strontium calcium magnesium fluoride (Sr<sub>2</sub>CaMgF<sub>8</sub>) (I4/mmm) by DFT (LDA) (remark: doubtful: the cell and its end members may not have kept one structure) → energy of mixing from SrCaF4 and SrMgF4 in the P4/mmm structure 2.778 meV/atom
Ti<sub>4</sub>CN<sub>3</sub>(010) surface (C2/m), film thickness 4.5 Å by DFT-r2SCAN (remark: doubtful: it includes the strain energy of another functional's geometry) → surface energy 3.4 J/m2
fcc Au(001) surface, film thickness 6.1 Å by optB88-vdW → density of states within about 0.2 eV of the Fermi level 0.306 states/eV per atom
titanium vanadium nitride (Ti<sub>5</sub>VN<sub>6</sub>) (C2/m) by DFT (LDA) → calculated band gap 0.0 eV
fcc NiH by DFT-PBEsol → lattice constant a 3.674 Å, density 7.994 g/cm³, mean distance to the nearest neighbour 1.837 Å, mean distance from Ni to its 6 nearest neighbours 1.837 Å; vs experiment: a = 3.725 Å (β, fcc)
InTaS<sub>2</sub>Se<sub>2</sub> (P2<sub>1</sub>/c) by DFT-PBE → density of states within about 0.4 eV of the Fermi level 0.331 states/eV per atom
SnP<sub>2</sub>S<sub>6</sub> (R3), atomically thin sheet, 2-layer slab by PBE+D3(BJ) → ionization energy 6.2 eV
Co-Al compound CoAl<sub>2</sub> (I4/mmm), (001) surface, film thickness 16.6 Å by DFT-PBE → calculated band gap 0.0 eV
Ti-Mo-Al compound TiMoAl<sub>6</sub> (P-1) by DFT-PBE → lattice constant a 3.803 Å, lattice constant b 5.027 Å, lattice constant c 7.400 Å, density 4.103 g/cm³, mean distance to the nearest neighbour 2.696 Å, mean distance from Ti to its 12 nearest neighbours 2.800 Å
W2C (Pbcn), neutral W interstitial, 24-atom cell, W-rich by WC (remark: doubtful: it includes the strain energy of another functional's geometry) → defect formation energy 8.1 eV
Sn2SiGeSe6S2, sheet by DFT-PBE → ionization energy 5.9 eV
Mn3Co (Pm-3m) by SCAN (remark: doubtful: it includes the strain energy of another functional's geometry) → energy of formation 0.4 eV/atom